One CH4 molecule in amorphous SiBCN with 8% H (modelled as Si28B24N54C8H10) was studied in r2SCAN on r2SCAN+rVV10 geometries (remark: not checked against measurements; the glass is a bond-switching model; for the intact gas, which may also react with the glass; in some cells counted from a lower form of the glass), where its barrier to diffusion (highest point of the easiest path through the glass, relative to the lowest site, median over 5 cells) equals 2.25 eV.

One N2 molecule in amorphous phase of Al₂SiO₅ was studied in r2SCAN on r2SCAN+rVV10 geometries (remark: not checked against measurements; a learned potential made the glass; in some cells a lower path may be missing, or counted from a lower form of the glass, or the top is approximate, as no saddle converged), where its barrier to diffusion (highest point of the easiest path through the glass, relative to the lowest site, median over 5 cells) equals 2.59 eV.